Simulation summary

1. amorphous HfO2 with 6.7 F per nm², reaction Hf* + F* + Al(CH3)3(g) → Hf(CH3)* + AlF(CH3)2(g) at a top Hf atom (originally bonded to 5 F and 1 O), 1.19 nm² cell: ωB97M-V//r²SCAN+rVV10 (remark: not checked against measurements; one patch of a glass that a learned potential made; the surface is metastable, as it has a lower form) ligand uptake energy (negative = exothermic) 0.15 eV
2. bare α-Al2O3(0001), reaction AlCl3* + TMEDA(g) → AlCl3(TMEDA)* (TMEDA = tetramethylethylenediamine) at a top Al atom (originally bonded to 3 O), 1.37 nm² cell: RPBE//r²SCAN+rVV10 (remark: not checked against measurements; a state may be metastable) ligand uptake energy (negative = exothermic) 2.49 eV